First-principles data

Crystal; System; Functional; Remark; Result
Ru monomer on the bare TiN(111) surface with Ti termination; -; rev-vdW-DF2; "the same calculation in r2SCAN+rVV10 missed its lab check on barriers; the program warned about an electronic state"; minimum activation energy for surface diffusion by hopping 0.246 eV
gaseous AlF3(SMe2); name: (dimethyl sulfide)trifluoroaluminium; ωB97X-D3(BJ); -; "net Hirshfeld charge on the Al atom 0.55 e; charge on each fluorine atom by Hirshfeld partitioning -0.32 e; Hirshfeld charge on the dimethyl sulfide ligand 0.40 e"